TASK gives Mg substituting for Ga near the Si$_3$N$_4$/GaN interfaces on both polar faces (3.2 Å inside GaN from interface 1, Si$_3$N$_4$/GaN on the (0001) Ga face) (remark: one site in one model; shallow levels aren't counted) a thermodynamically stable charge state for all Fermi levels in the GaN gap of -1 e.
r2SCAN predicts that Sb on Ru's site in amorphous Ru50Ta50 (mean over sites) (remark: a learned potential made the glass) has an electrons lost by Sb according to Bader charge analysis of -0.35 e, a V$_{Bader}$(Sb) of 18.7 Å³, a local magnetic moment of Sb of 0 μ_B and a separation of the antimony atom from its closest neighbor of 2.60 angstrom.
HSE06 at r2SCAN's lattice predicts that the complex formed by strontium replacing hafnium and carbon replacing oxygen (SrHf–CO) in ferroelectric orthorhombic HfO$_2$ (charge +1, at a 3-fold site of O, C1 symmetry, local vibrational mode: the highest of 2) (remark: its lab check passed, but had no case like this) has a harmonic frequency of 1127 1/cm.
optB88-vdW//rev-vdW-DF2 gives the reaction H2* → 2 H* on Al-terminated γ-TiAl(110) precovered with 8.8 H per nm² (supercell area of 1.37 nm²) (remark: the same calculation in rev-vdW-DF2 missed its lab check on clean surfaces' barriers) a forward activation barrier from the adsorbed reactant of 0.97 eV, an E$_{TS}$ − E(separately adsorbed products) of 1.32 eV, an apparent activation barrier, referenced to the gas-phase reactant of 0.82 eV and a change in apparent activation energy relative to the clean surface, both measured from the gas phase of -0.06 eV.
ωB97M-V//ωB97X-D3(BJ) predicts that the protolysis CuI + (CH$_3$)$_3$CNH$_2$ → Cu((CH$_3$)$_3$CNH) + HI (gas phase) (remark: this method missed its lab check on transition metals' reaction enthalpies) has a molar reaction enthalpy Δ$_r$H at T = 298 K of 181.7 kJ/mol, a ΔG$_{rxn}$ (100 °C, 1 bar) of 182.7 kJ/mol, a ΔG$_{rxn}$ (200 °C, 1 bar) of 183.2 kJ/mol, a ΔG$_{rxn}$ (300 °C, 1 bar) of 183.6 kJ/mol and a ΔG$_{rxn}$ (400 °C, 1 bar) of 184.0 kJ/mol.
LAK on r2SCAN geometries predicts that an O atom (bonded to 1 Ga and 3 Zn; 3.63 Å from the defect) at interstitial H (charge -1; as a hydroxyl; nearest metals Zn at 2.5 Å, Zn at 2.6 Å, Ga at 2.7 Å, Zn at 2.7 Å and Ga at 2.7 Å) in amorphous gallium-zinc oxide (1:2 Ga:Zn) (remark: such values missed their lab check; a learned potential made the glass; metals trap two of the electrons, and in HSE06 such forms are almost never as stable as charge +1; includes a lasting rearrangement of the glass) has a ¹⁷O quadrupole coupling constant (C_Q) of 3.15 MHz.
rev-vdW-DF2 gives the band of the wag of SiH2 bonded to two O (mixed with the antisymmetric Si-O stretch of O bonded to Ga and Si; one mode per cell) at the reacting site after the step O-H* + O-SiH3* → (O)2SiH2* + H2 (earlier: SiH3(NiPr2) binds at O-H and loses NiPr2 as HNiPr2) on amorphous InGaZnO4 with 6.9 OH per nm² (1.2 nm² cell) (remark: such values missed their lab check in r2SCAN+rVV10; one small patch, and a learned potential made the glass; the product may have lower forms) a harmonic vibrational frequency of 899 1/cm.
rev-vdW-DF2 with spin-orbit coupling gives a 6-layer stack of BN in Ab Bc Ab Ca Ab Bc stacking (stacking order: bottom → top, anions: uppercase) (remark: not checked against measurements) an average electrostatic potential at the atoms of layer 2 relative to those of layer 1 (layers numbered from the bottom) of 157.1 mV, an average electrostatic potential at the atoms of layer 3 relative to those of layer 2 (layers numbered from the bottom) of -133.9 mV, an average electrostatic potential at the atoms of layer 4 relative to those of layer 3 (layers numbered from the bottom) of -136.7 mV, an average electrostatic potential at the atoms of layer 5 relative to those of layer 4 (layers numbered from the bottom) of 134.8 mV and an average electrostatic potential at the atoms of layer 6 relative to those of layer 5 (layers numbered from the bottom) of 108.0 mV.
HSE06-D3(BJ)//r2SCAN+rVV10 predicts that the reaction O-BH2* + H2O → O-BH(OH)* + H2 (co-reactant's ligand exchange; following O-H* + BH3 → O-BH2* + H2; the grafted B is bonded to one O of the surface) on α-cristobalite SiO$_2$(101) surface with 4.9 single silanol groups/nm² (cell area 1.63 nm²) has a slab ε$_{LUMO}$ referenced to the vacuum level (after the step, any evolved gas removed) of -1.02 eV.
TASK on r2SCAN+rVV10 geometries predicts that a shorted capacitor of polar (Pca21) Hf0.5Zr0.5O2 (111) between Ir(111) electrodes (6 cation planes thick, ordered alloy, fcc Ir strained to fit the film, abrupt single-domain model, polarization counted from cubic fluorite, with 1/2 H added for each outermost cation at its top interface, at the bottom electrode) (remark: the same calculation in r2SCAN+rVV10 missed its lab check; includes any change in the interface's bonding) has an electron barrier change ΔΦ$_n$ upon polarization switching (away from the electrode minus toward it) of -0.19 eV.
r2SCAN predicts that an H atom (of a hydroxyl; nearest O at 0.970 and 2.24 Å; its O has Zn at 2.00 Å (which has 4 O), Ga at 2.14 Å (5 O), In at 2.46 Å (6 O)) at interstitial H (charge -1; as a hydroxyl; nearest metals Zn at 2.7 Å, Ga at 2.7 Å, Ga at 2.9 Å, In at 2.9 Å and Ga at 3.2 Å) in amorphous In-Ga-Zn-O (In:Ga:Zn = 1:3:2) (remark: such values missed their lab check, which had only other elements; a learned potential made the glass; metals trap two of the electrons, and in HSE06 such forms are almost never as stable as charge +1) has a nuclear quadrupole coupling constant C_Q of ²H of 0.286 MHz and a η$_Q$ of 0.01.
HSE06 on r2SCAN geometries predicts that an O atom (bonded to 4 Zn; 3.89 Å from the defect) at an O vacancy holding two H (charge +2; as one H on metal and a hydroxyl; the missing O was bonded to 1 In and 3 Zn; nearest metals In at 1.9 Å, Zn at 2.2 Å, Zn at 2.2 Å, Zn at 2.3 Å and In at 3.3 Å) in amorphous indium-zinc oxide (1:3 In:Zn) (remark: such values missed their lab check; a learned potential made the glass) has a ¹⁷O quadrupole coupling constant (C_Q) of 3.62 MHz.